r2SCAN gives CaHgSe2 in R-3m an electron band mass of 0.12 m_0.
PBEsol predicts that Y4Ge2N in I4/mmm (remark: without LO-TO splitting) has a highest Γ-point phonon frequency of 500 cm^-1.
MACE-MPA-0 (machine-learned potential) gives Ca2PdSn3 in Cm a formation enthalpy of -0.64 eV per atom.
r2SCAN gives CuAl2Ga3O8 in R3m an ω_max(Γ) of the simulation cell of 747.1 cm^-1 and a ΔH_mix relative to CuGa5O8 (F-43m) and CuAl5O8 (F-43m) of 32.95 meV/atom.
LDA predicts that W2GaP in P4mm (on the lattice of W2SiP) has a calculated electronic band gap of 0.00 eV.
BEEF-vdW gives ZrS2Br2 in C2/m (remark: doubtful) an electron band mass of 2.94 m_0.
HISS predicts that ScPt2Si2 in I4/mmm has a density of states N(E) averaged over approximately EF ± 0.2 eV of 0.320 states/eV per atom.
PBEsol gives beta-BaHfP2O8 ((0001)-plane biaxial strain: -0.75%) a minimum optical phonon frequency ω_min at the Γ point (imaginary modes negative) of -81.32 cm^-1, an average high-frequency dielectric constant of 3.082, a static refractive index n(0) averaged over directions of 1.756 and a birefringence Δn (ne − no) of 0.005.
PET-OMat-S (machine-learned potential) predicts that MgNaAgSnS4 in I-4 has an elastic modulus C44 of 16.48 GPa, an ω_max(Γ) of the simulation cell of 330.8 cm^-1, a Poisson's ratio (Voigt–Reuss–Hill average) of 0.359, a longitudinal sound speed in the polycrystalline material of 4.191 km s⁻¹, an isotropic aggregate VS of 1.967 km s⁻¹ and a Debye characteristic temperature from elastic data of 223.9 K.
HSE06 predicts that In2GaAlP3Sb in Cm ((001)-plane biaxial strain: +2%) has a minimum optical phonon frequency ω_min at the Γ point (imaginary modes negative) of 65.14 cm^-1.
r2SCAN gives Ti2ZnN MAX phase ((0001)-plane biaxial strain: +1%) an a-axis lattice constant of 3.034 angstrom, a unit-cell parameter c of 13.24 angstrom, a theoretical density of 5.508 g cm⁻³, an average nearest-neighbor distance ⟨dNN⟩ of 2.259 angstrom, a smallest first-neighbour distance of nitrogen of 2.076 angstrom and a largest N–ligand distance in the first coordination shell of 2.076 angstrom.
PBEsol gives Ag2ZnAsS4 in I-42m a minimum optical phonon frequency ω_min at the Γ point (imaginary modes negative) of 48.11 cm^-1.